## OsCuBa2O6 (I4/mmm, tetragonal)
r2SCANh results
calculated band gap: 0.72 eV

## RbZnGaAs2 (I-4m2)
r2SCAN results
energy of formation: -0.50 eV/atom

## TaTi4P5 (R-3m, rhombohedral)
r2SCAN results
energy of formation: -1.19 eV/atom

## alpha-NaAlO2 (R-3m)
r2SCAN results
density: 3.64 g/cm³
energy above competing phases: 25 meV/atom
experiment: density 3.61 g/cm³ (α-NaFeO2 type, high-pressure form, synthesised at 110 kbar and 900 C)

## MnZnS2 (P3m1, trigonal)
r2SCAN+rVV10 results
net moment: 0.00 μB/atom

## CrF3 (Im-3, cubic)
r2SCAN+U results
volume: 12.4 Å³/atom

## ZrNbO3N (P21)
r2SCANh results
volume: 11.2 Å³/atom

## IrSbTe (Pca21, orthorhombic)
r2SCAN results
energy of formation: -0.48 eV/atom

## PbI2 (P4/mmm)
PBE results
net moment: 0.00 μB/atom

## CrBa3Te5 (P63/mcm, hexagonal)
r2SCAN+rVV10 results
density: 6.08 g/cm³
energy above competing phases: 37 meV/atom
cohesive energy: 4.05 eV/atom
states at Fermi level: 0.21 per eV per atom

## MnCdO3 (Pnma, orthorhombic)
r2SCAN results
net moment: 0.00 μB/atom

## Cu11Cs14O13 (C2, monoclinic)
r2SCAN results
calculated least direct gap: 0.80 eV

## ZnNiC2N2 (P3m1, trigonal)
HSE06 results
calculated band gap: 0.38 eV

## CsCl4 (Pm-3m)
r2SCAN results
energy of formation: -0.80 eV/atom

## SnCa2 (P63/mmc, hexagonal)
r2SCAN results
volume: 30.0 Å³/atom

## Al2PtIr (Fm-3m, cubic)
r2SCAN results
volume: 13.9 Å³/atom

## MoKO3 (Pm-3m, cubic), compare: mixture
RPBE against the same mixture results
energy in RPBE above the mixture of its competing phases: 133 meV per atom

## Rb2LiWCl6 (Fm-3m)
r2SCAN+rVV10 results
volume: 24.6 Å³/atom

## KGeF5 (P63/mmc, hexagonal)
PBE results
density: 1.53 g/cm³
energy above competing phases: 7 meV/atom
cohesive energy: 4.08 eV/atom

## KBrF6 (R-3m, rhombohedral)
r2SCAN+rVV10 results
energy of formation: -1.61 eV/atom

## Cs6Gd2I5Cl7 (P1)
PBE results
net moment: 0.70 μB/atom

## Fe5Na2O8 (P-4, tetragonal)
r2SCAN results
density: 3.76 g/cm³
energy above competing phases: 112 meV/atom
cohesive energy: 4.82 eV/atom
states at Fermi level: 0.20 per eV per atom

## YSiF (Cmcm)
r2SCAN results
volume: 16.6 Å³/atom

## filled skutterudite Fe4CeP12
r2SCAN results
net moment: 0.00 μB/atom